DFT-LDA gives a sheet of CoI3 (space group C2/m) (3 layers) an electron affinity χ of 4.97 eV. DFT (PBEsol) gives a two-dimensional crystal of TiSn2S6 an electron affinity χ of 6.26 eV. HSE06 hybrid DFT predicts that monoclinic MnGeO3 (001) (space group C2/c) (5.2 Å thick) (remark: not the ground state) has an electron affinity χ of 3.24 eV. DFT-LDA gives tetragonal KTlCl4 (101) (space group I4_1/a) (12.6 Å thick) an electron affinity χ of 4.85 eV. r2SCAN meta-GGA gives tetragonal Ag2AlBSe4 (100) (space group I-4) (11.5 Å thick) an electron affinity χ of 4.76 eV. DFT (PBEsol) predicts that rhombohedral Tl3AsSe3 (11-20) (space group R3m) (9.8 Å thick) has an electron affinity χ of 3.58 eV. HSE06 hybrid DFT predicts that tetragonal RbMgBi (100) (space group P4/nmm) (4.9 Å thick) has an electron affinity χ of 1.88 eV. DFT (PBEsol) predicts that orthorhombic InGaNAs (110) (space group Pmc2_1) (6.6 Å thick) has an electron affinity χ of 4.24 eV. rVV10 predicts that a two-dimensional crystal of orthorhombic GeSbTe (space group Pnna) (layer number N = 1) has an electron affinity χ of 4.06 eV. DFT (PBEsol) predicts that tetragonal ScTiTaO6 (100) (space group P4_2nm) (9.4 Å thick) has an electron affinity χ of 4.88 eV. r²SCAN+rVV10 predicts that a two-dimensional crystal of Sr2CaI6 has an electron affinity χ of 2.54 eV. HSE06 hybrid DFT predicts that the Sb_Te defect in a sheet of Mo2SSe2Te (25% Sb-doped) (remark: doubtful) has an electron affinity χ of 5.02 eV.